First-principles data

crystal & case & functional & remark & adsorbate-induced vacuum level shift relative to the adsorbate-free surface [eV] \\
\hline
α-cristobalite SiO$_{2}$(101) with 4.9 Q³ silanols/nm² & adsorbed product of the step O-Hf(NEtMe)3* + O3 → O-Hf(NEtMe)2(NMeCHMe-OOOH)* (earlier: Hf(NEtMe)4 binds at O-H and loses NEtMe as HNEtMe), adsorbate coverage of 0.61 per nm² & r²SCAN on r²SCAN+rVV10 geometries & the product may have lower forms & -0.43 \\
bare α-Al2O3(0001) & intact adsorbed aniline, coverage 0.73 per nm² & r²SCAN on r²SCAN+rVV10 geometries & - & -0.88 \\